DFT results

rev-vdW-DF2//r2SCAN+rVV10 gives H2 adsorbed on a full inhibitor layer of 3-hexyne (bound by hexyne → C6H9* + ½ H2; 3.0 per nm²) on bare Pt(111) slab (in-plane cell area 1.67 nm²) (remark: r2SCAN+rVV10 missed its lab check on layers' densities and losses) an energy of molecular adsorption, with negative values meaning bound of -0.08 eV.
transition-state theory on ωB97M-V//r2SCAN+rVV10 predicts that the reaction F* + HfCl4 → Cl* + HfFCl3 on a-HfO₂ with 6.7 F/nm² (10 Pa gas pressure, 1.19 nm² cell) (remark: r2SCAN+rVV10 missed its lab check on sticking probabilities; one patch of a glass that a learned potential made; the saddle may be that of another motion; the slab has a lower form) has a decadic logarithm of the reverse reaction rate constant, k in s⁻¹, at 250 °C of 5.8.
rev-vdW-DF2//r2SCAN+rVV10 predicts that bis(ethylcyclopentadienyl)ruthenium adsorbed on a full inhibitor layer of (dimethylamino)trimethylsilane (bound by SiMe3(NMe2) → SiC3H9* + C2H6N*; 1.2 per nm²) on (2×1) oxygen-covered W(110) surface (½ ML in threefold sites) (in-plane cell area 1.70 nm²) (remark: not checked against measurements) has an energy of molecular adsorption, with negative values meaning bound of -0.94 eV.
transition-state theory on r2SCAN+rVV10 predicts that the reaction Mo(CO)6 → Mo(CO)5* + CO* at a full inhibitor layer of butanethiol (bound by BuSH → C4H9S* + ½ H2; 5.6 per nm²) on pristine (100) surface of TiN (10 Pa gas pressure, 1.78 nm² cell) (remark: not checked against measurements; from a constrained structure, not a true saddle; its electronic state is in doubt; the final products' energy is unknown; the reference layer relaxed to a lower form; with estimated vibrations) has a log10 of the net rate per site in s⁻¹ at 150 °C, for this reaction in the absence of competing ones of -58.8, a log10 of the net rate per site in s⁻¹ at 250 °C, for this reaction in the absence of competing ones of -48.0 and a log10 of the net rate per site in s⁻¹ at 350 °C, for this reaction in the absence of competing ones of -40.5.